Computed values

r2SCAN meta-GGA run on Ni2Pt3Ag in P-3m1 finished: permittivity at 633 nm (ε1) = -13, permittivity at 633 nm (ε2) = 18
r2SCAN meta-GGA run on LaIrGa4 in Cmcm, #63 finished: nearest neighbours (Ir–Ga) = 2.43 Å, nearest neighbours (Ga–Ga) = 2.63 Å, nearest neighbours (La–Ga) = 3.02 Å
r2SCAN meta-GGA run on TiV2Pd in Ama2, #40 finished: electrons per atom (filled shells, Ti 3d) = 2.9, band centre from the Fermi level (filled shells, Ti 3d) = -1.66 eV, electrons per atom (filled shells, V 3d) = 3.9, band centre from the Fermi level (filled shells, V 3d) = -1.45 eV, electrons per atom (filled shells, Pd 4d) = 9.1, band centre from the Fermi level (filled shells, Pd 4d) = -4.19 eV
r²SCAN+U run on BaWF5 in C2/c, #15 finished: energy above hull = 109 meV/atom, density = 5.01 g/cm³
r2SCAN meta-GGA run on Ra2EuBiO6 in C2/m, #12 finished: distance to the next valence band of its spin = 0.01 eV
r2SCAN meta-GGA run on PmAsO4 in I41/amd, #141 finished: hole mass (in the ab plane) = 2.5 m_e, hole mass (along c) = 5.6 m_e
r2SCAN meta-GGA run on BaCa3Mg2 in P4/mmm, #123 finished: plasma frequency = 3.21 eV, rms Fermi velocity = 4.41 ×10⁵ m/s, resistivity times mean free path = 23.6 ×10⁻¹⁶ Ω m², lowest plasma frequency = 2.16 eV, highest plasma frequency = 3.62 eV, resistivity times mean free path along best axis = 19.8 ×10⁻¹⁶ Ω m²
r²SCAN+rVV10 run on K4PbCl6 in R-3c, #167 finished: band centre from the valence band top (filled shells, Cl 3p) = -1.77 eV